At the PBE level, the (100) Pb6S5Se surface (C2/m, monoclinic) (19.2 Å film) shows an electron affinity of 4.0 eV. According to PBE, the (100) surface of Ga3PAs2 (Imm2) (3.9 Å film) has an electron affinity of 3.6 eV. According to PBE, the (10-10) surface of wurtzite CdTe (P63mc) (4.0 Å film) has an electron affinity of 3.7 eV. In the lab, CdTe (cubic, F-43m) shows an electron affinity of 4.28 eV. At the MS2 level, a nanosheet of SnPtS4 (C2/m, monoclinic) (1 layer) shows an electron affinity of 4.8 eV. At the PW91 level, the (11-20) Cd2HgS2Te surface (P3m1, trigonal) (4.3 Å film) shows an electron affinity of 3.8 eV. According to HSE06, the (001) surface of CaMoO4 (I41/a) (5.5 Å film) has an electron affinity of 3.2 eV. At the PBEsol+D3(BJ) level, the (001) rock-salt zinc monoxide surface (8.5 Å film) shows an electron affinity of 3.8 eV. Experimentally, ZnO (P63mc) has an electron affinity of 4.35 eV (approximate). At the HSE06 level, the (100) BiCuSeO surface (P4/nmm, tetragonal) (3.9 Å film) shows an electron affinity of 3.0 eV. According to PBEsol, a nanosheet of MnGeCl6 (R3, rhombohedral) (1 layer) has an electron affinity of 5.4 eV. At the PBEsol level, a nanosheet of ZnCo3Br8 shows an electron affinity of 5.7 eV. According to PBEsol+D3(BJ), a nanosheet of ordered BiSbSe0.5Te2.5 has an electron affinity of 4.5 eV. At the PW91 level, the (10-10) ordered Cd0.5Zn0.5S surface (P63mc, hexagonal) (3.5 Å film) shows an electron affinity of 3.7 eV. At the PBE+D3(BJ) level, a sheet of InGaTe2 (P63mc) (2 layers) (remark: doubtful) shows an electron affinity of 4.1 eV. According to rev-vdW-DF2, the (010) ordered Ge0.5Sn0.5O2 surface (Cmmm, orthorhombic) (6.6 Å film) has an electron affinity of 6.5 eV. At the HSE06@PBE level, the (100) facet of hafnium(IV) oxide (HfO2) (P42/nmc, tetragonal) (3.6 Å film) shows an electron affinity of 1.6 eV. Measurements on HfO2 (phase not stated) find an electron affinity of 2.7 eV. At the LDA level, a nanosheet of ordered MoS1.5Se0.5 (C2/m, monoclinic) (2 layers) shows an electron affinity of 4.5 eV. At the PBEsol level, the (11-20) Ga2AlAs2Sb surface (P3m1, trigonal) (6.3 Å film) shows an electron affinity of 4.8 eV. At the HSEsol level, the (110) ordered Sc0.5Al0.5N surface (P4/mmm, tetragonal) (6.4 Å film) shows an electron affinity of 2.0 eV. At the rev-vdW-DF2 level, a nanosheet of ε-molybdic anhydride (2 layers) shows an electron affinity of 7.0 eV. In experiments on MoO3 (Pnma), the electron affinity is 6.4 eV. According to r2SCAN, the (11-20) Cd2PCl surface (R3m, rhombohedral) (8.6 Å film) has an electron affinity of 4.2 eV. At the HSE06@PBE level, the (010) surface of Ga2AsP (Cm) (11.7 Å film) shows an electron affinity of 3.7 eV. At the PBEsol level, the (010) ordered ZnS0.5Se0.5 surface (Pmc21, orthorhombic) (6.8 Å film) shows an electron affinity of 3.9 eV. According to PBE+D3(BJ), a nanosheet of InSbSeTe2 (R3m, rhombohedral) (2 layers) has an electron affinity of 4.9 eV. At the HSE06@PBE level, the (0001) surface of β-Ge3N4 (P63/m) (4.7 Å film) shows an electron affinity of 5.6 eV.